First-principles data

r²SCAN+rVV10 gives a free-standing (100) film of 6 cation layers cut from antipolar orthorhombic (Pbca) ZrO2 (indexed on a 10.1 × 5.3 × 5.1 Å cell, with 1 × (O added as a peroxide) on each face per 27 Å² cell) (remark: not checked against measurements; the k-mesh can miss a band edge) a mean electron affinity χ of the two faces, referenced to the bulk conduction band minimum of 3.46 eV.
one-shot HSE06 on r²SCAN+rVV10 orbitals and geometries predicts that a free-standing (-201) film of 10 cation layers cut from θ (C2/m) Al2O3 (indexed on a 11.8 × 2.9 × 5.6 Å cell, bare) (remark: not checked against measurements; the k-mesh can miss a band edge) has a mean electron affinity χ of the two faces, referenced to the bulk conduction band minimum of 2.64 eV.
r²SCAN+rVV10 predicts that a slab model of the monoclinic Hf<sub>0.5</sub>Zr<sub>0.5</sub>O<sub>2</sub> (100) surface (P21/c, free-standing, 6 cation layers) (Hf and Zr in alternate planes, bare) (remark: not checked against measurements; the k-mesh can miss a band edge) has a mean electron affinity χ of the two faces, referenced to the bulk conduction band minimum of 3.56 eV.
r²SCAN+rVV10 gives a free-standing α-Ga<sub>2</sub>O<sub>3</sub>(11-20) thin film (corundum, R-3c, 6 cation layers) (indexed on a 5.0 × 5.0 × 13.4 Å cell, with 4 H2O taken up on each face per 39 Å² cell) (remark: not checked against measurements; some molecules are loosely bound and turn easily; sensitive to the arrangement of H; the k-mesh can miss a band edge) an electron affinity E<sub>ea</sub> of the termination with the higher vacuum energy, using the bulk conduction band edge of 3.84 eV and an E<sub>vac</sub> − E<sub>CBM</sub>(bulk) at the face with the lower vacuum level of 3.81 eV.
HSE06 on r²SCAN+rVV10 geometries predicts that a slab model of the tetragonal HfO<sub>2</sub> (110) surface (P42/nmc, free-standing, 6 cation layers) (indexed on a 3.6 × 3.6 × 5.2 Å cell, with 2 H2O taken up on each face per 26 Å² cell) (remark: not checked against measurements; it may have no barrier to the lower form; sensitive to the arrangement of H; only metastable; the k-mesh can miss a band edge) has a mean electron affinity χ of the two faces, referenced to the bulk conduction band minimum of 0.41 eV.
r²SCAN+rVV10 gives a substrate-free SnO<sub>2</sub> film (tetragonal rutile, P42/mnm) with (100) orientation and 2 layers of cations (bare) (remark: not checked against measurements; the k-mesh can miss a band edge) a mean electron affinity χ of the two faces, referenced to the bulk conduction band minimum of 6.44 eV.
one-shot HSE06 on r²SCAN+rVV10 orbitals and geometries predicts that a freestanding anatase (I41/amd) TiO<sub>2</sub> (100) slab with 8 cation layers (at +2% biaxial strain, bare) (remark: not checked against measurements; one-shot gaps come out too wide in this compound; the k-mesh can miss a band edge) has an electron affinity averaged over both surfaces of 3.92 eV and a computed E<sub>gap</sub> (counting any surface states) of 4.17 eV.
one-shot HSE06 on r²SCAN+rVV10 orbitals and geometries gives an isolated slab of 8 cation layers cleaved from bulk Fm-3m fluorite CeO<sub>2</sub> parallel to (110) (with 4 H2O taken up on each face per 42 Å² cell) (remark: not checked against measurements; sensitive to the arrangement of H; one-shot gaps come out too wide in this compound; the k-mesh can miss a band edge) an electron affinity averaged over both surfaces of 2.72 eV and a computed E<sub>gap</sub> (counting any surface states) of 4.48 eV.
one-shot HSE06 on r²SCAN+rVV10 orbitals and geometries predicts that a free-standing (11-20) film of 3 cation layers cut from hexagonal (P-3m1) La2O3 (indexed on a 3.9 × 3.9 × 6.1 Å cell, bare) (remark: not checked against measurements; the k-mesh can miss a band edge) has a mean electron affinity χ of the two faces, referenced to the bulk conduction band minimum of -0.23 eV.
r²SCAN+rVV10 gives a free-standing rock-salt (Fm-3m) MgO(110) slab with 10 cation layers (2×2 cell, with 1 H2O taken up on each face per 50 Å² cell) (remark: not checked against measurements; sensitive to the arrangement of H; the k-mesh can miss a band edge) a mean electron affinity χ of the two faces, referenced to the bulk conduction band minimum of 0.08 eV.
one-shot HSE06 on r²SCAN+rVV10 orbitals and geometries gives a free-standing (110) film of 8 cation layers cut from zinc blende (F-43m) GaN (indexed on a 4.5 × 4.5 × 4.5 Å cell, bare) (remark: not checked against measurements; the k-mesh can miss a band edge) a mean electron affinity χ of the two faces, referenced to the bulk conduction band minimum of 3.75 eV.
r²SCAN+rVV10 gives a free-standing (110) film of 10 cation layers cut from rock salt (Fm-3m) AlN (bare) (remark: not checked against measurements; the k-mesh can miss a band edge) a mean electron affinity χ of the two faces, referenced to the bulk conduction band minimum of -0.04 eV.